DFT results

We ran r2SCAN+rVV10//rev-vdW-DF2 on the reaction CH2CH* → CH2C* + H* on Ir(111) (remark: the same calculation in rev-vdW-DF2 missed its lab check) and found that its activation barrier from the adsorbed reactant is 0.04 eV. We ran RPBE//rev-vdW-DF2 on *SiClF → *SiCl + *F on the Si/Ti-terminated Ti5Si3(0001) facet (remark: the program warned about an electronic state; the barrier may be too low, as DFT didn't follow the whole path) and found that its activation barrier from the adsorbed reactant is 0.34 eV. We ran RPBE//rev-vdW-DF2 on AlH(CH3)2(ads) → AlH(CH3)(ads) + CH3(ads) on NiAl(110) (Al/Ni termination, Al precoverage 12.8 nm⁻²) (cell cross-section 0.94 nm^2) (remark: the surface itself rearranges) and found that its activation barrier from the adsorbed reactant is 0.20 eV, its energy of the transition state relative to the gas-phase reactant is -0.63 eV and its energy of the transition state less that on the clean surface, both relative to the gas is -0.09 eV. When the reaction CO* → C* + O* on Si-terminated C54-TiSi2(111) is calculated with optB88-vdW//rev-vdW-DF2 (remark: the same calculation in rev-vdW-DF2 missed its lab check; the surface itself rearranges; a much lower path may exist; only an estimate, as no saddle converged), the activation barrier from the adsorbed reactant is 0.97 eV and the energy of the transition state relative to the gas-phase reactant is -0.32 eV. When *MoOI4 → *MoI4 + *O on t-MoSi2(112) (tetragonal phase, Si-terminated) is calculated with rev-vdW-DF2 (remark: this method missed its lab check; the surface itself rearranges; an earlier saddle may be higher), the activation barrier from the adsorbed reactant is 0.27 eV. When *CH3CCHCCH → *CH2CCHCCH + *H on the Al/Co-terminated CoAl(110) facet is calculated with optB88-vdW//rev-vdW-DF2 (remark: the same calculation in rev-vdW-DF2 missed its lab check), the activation barrier from the adsorbed reactant is 0.86 eV. When the reaction CH4* → CH3* + H* on Mo(110) precovered with 7.1 CH3 per nm² (1.12 nm² cell) is calculated with optB88-vdW//rev-vdW-DF2 (remark: the same calculation in rev-vdW-DF2 missed its lab check on clean surfaces' barriers; the layer rearranges into a higher form than its reference, and a lower one may exist), the activation barrier from the adsorbed reactant is 1.17 eV, the reverse activation barrier from the separately adsorbed products is 1.05 eV, the energy of the transition state relative to the gas-phase reactant is 1.09 eV and the energy of the transition state less that on the clean surface, both relative to the gas is 0.45 eV. We ran r2SCAN+rVV10//rev-vdW-DF2 on AlHI2(a) → AlI2(a) + H(a) on the Al-terminated (001) face of θ-CuAl2 (remark: the same calculation in rev-vdW-DF2 missed its lab check) and found that its activation barrier from the adsorbed reactant is 0.68 eV and its energy of the transition state relative to the gas-phase reactant is -1.49 eV. When Cl loss from Ta(NH)Cl* to give Ta(NH)* and Cl* on the N-terminated (10-11) facet of epsilon-TaN is calculated with optB88-vdW//rev-vdW-DF2 (remark: the same calculation in rev-vdW-DF2 missed its lab check), the activation barrier from the adsorbed reactant is 0.60 eV. When the cyclo[CH(SiI3)CHCHCHCH](a) → cyclo[CH(SiI2)CHCHCHCH](a) + I(a) step on a CoSi2(111) slab with Si termination is calculated with optB88-vdW//rev-vdW-DF2 (remark: the same calculation in rev-vdW-DF2 missed its lab check), the activation barrier from the adsorbed reactant is 0.71 eV and the energy of the transition state relative to the gas-phase reactant is -0.52 eV. We ran rev-vdW-DF2 on the reaction Ru(cymene)(chd)* → Ru(cyclo[C(C(CH3)2)CHCHC(CH3)CHCH])(chd)* + H* on Ru(0001) precovered with 5.0 H per nm² (1.59 nm² cell, chd: 1,3-cyclohexadiene, cymene: p-cymene) (remark: this method missed its lab check on clean surfaces' barriers; the search may have missed a lower arrangement of the layer) and found that its activation barrier from the adsorbed reactant is 0.29 eV and its energy of the transition state less that on the clean surface, both relative to the gas is 0.16 eV. When the reaction Ti(N(CH3)2)2NCl* → Ti(N(CH3)2)2Cl* + N* on N/Ti-terminated TiN(100) is calculated with RPBE//rev-vdW-DF2, the activation barrier from the adsorbed reactant is 2.94 eV. When CH3NC(CH3)(O)NCH3* → CH3NC(CH3)O* + CH3N* on Rh(111) is calculated with RPBE//rev-vdW-DF2, the activation barrier from the adsorbed reactant is 0.22 eV. We ran optB88-vdW//rev-vdW-DF2 on the reaction Si3H8* → SiH3SiH2* + SiH3* on Si-terminated PtSi(011) (axes b < a < c) (remark: the same calculation in rev-vdW-DF2 missed its lab check) and found that its activation barrier from the adsorbed reactant is 0.68 eV and its energy of the transition state relative to the gas-phase reactant is 0.09 eV. When SiHI2_ads → SiHI_ads + I_ads on silicon-terminated NiSi2(111) is calculated with RPBE//rev-vdW-DF2, the activation barrier from the adsorbed reactant is 0.66 eV. When the reaction Ir(CO)3* → Ir(CO)2* + CO* on Al/Ir-terminated IrAl(110) is calculated with rev-vdW-DF2 (remark: this method missed its lab check), the activation barrier from the adsorbed reactant is 0.12 eV. When the fragmentation of surface-bound Mo(NH3)(PF3) into surface-bound Mo(PF3) and NH3 on the (001) face of beta-Mo2N terminated by molybdenum and nitrogen is calculated with RPBE//rev-vdW-DF2, the activation barrier from the adsorbed reactant is 0.42 eV. We ran rev-vdW-DF2 on the reaction Al(CH3CH(CH2)CH3)F2* → AlF2* + CH3CH(CH2)CH3* on Al-terminated Al3Ta(110) (remark: this method missed its lab check; an earlier saddle may be higher) and found that its activation barrier from the adsorbed reactant is 0.99 eV and its energy of the transition state relative to the gas-phase reactant is -1.27 eV. We ran optB88-vdW//rev-vdW-DF2 on the CHCHCHCHCHC* ⟶ CHCCHCHCHC* + H* dissociation on the mixed Ru/Si-terminated (110) facet of RuSi (CsCl type) (remark: the same calculation in rev-vdW-DF2 missed its lab check; the barrier may be too low, as DFT didn't follow the whole path) and found that its activation barrier from the adsorbed reactant is 0.96 eV. When the reaction SiHI2* → SiHI* + I* on Si-terminated tetragonal WSi2(112) is calculated with optB88-vdW//rev-vdW-DF2 (remark: the same calculation in rev-vdW-DF2 missed its lab check; the path may rise further; only an estimate, as no saddle converged), the activation barrier from the adsorbed reactant is 0.47 eV. We ran rev-vdW-DF2 on CHC(O)CF(O)O* → CHCO* + OCFO* on Cu(111) (remark: this method missed its lab check) and found that its activation barrier from the adsorbed reactant is 0.49 eV. When dissociation of adsorbed CH3CH2C into adsorbed CH3CHC and an adsorbed H atom on Al-terminated γ-TiAl(110) is calculated with rev-vdW-DF2 (remark: this method missed its lab check), the activation barrier from the adsorbed reactant is 0.91 eV. We ran optB88-vdW//rev-vdW-DF2 on the reaction COOH* → CO* + OH* on Al/Sc-terminated Al3Sc(111) (remark: the same calculation in rev-vdW-DF2 missed its lab check) and found that its activation barrier from the adsorbed reactant is 0.47 eV. When the reaction C2H2* → 2 CH* on Al/Rh-terminated RhAl(110) is calculated with RPBE//rev-vdW-DF2, the activation barrier from the adsorbed reactant is 2.10 eV and the energy of the transition state relative to the gas-phase reactant is 0.39 eV.